hydroxylated (111) surface of bixbyite-type In2O3, bearing 3.4 bridging OH groups per square nanometre, reaction O-H* + InCp → O-In* + CpH (first ligand exchange), 1.78 nm² supercell by rev-vdW-DF2//r2SCAN+rVV10 (remark: r2SCAN+rVV10 missed its lab check on barriers; a higher saddle may lie on the way; a lower path may exist) → Ea from the adsorbed state 1.50 eV, TS energy vs. separated reactants -0.08 eV, barrier for the back reaction of the adsorbed products 0.58 eV
the reaction HCO* → CH* + O* on Al/Rh-terminated RhAl(110) by rev-vdW-DF2 (remark: this method missed its lab check) → reaction barrier measured from the adsorbed reactant 1.07 eV
bare (110) face of NiAl, reaction Hf(NMe2)4 → Hf(NMe2)3* + NMe2* (Hf(NMe2)4 = tetrakis(dimethylamido)hafnium), surface cell area 0.92 nm² by rev-vdW-DF2//r2SCAN+rVV10 (remark: not checked against measurements) → ΔE, separated reactants → adsorbed products -1.43 eV
the gas-phase dissociative ionization e⁻ + GeCl2(PMe3) → GeCl2 + PMe3⁺ + 2 e⁻ by B2GP-PLYP-D3(BJ)//ωB97X-D3(BJ) (remark: not checked against measurements) → thermochemical reaction threshold ΔE(0 K) 8.90 eV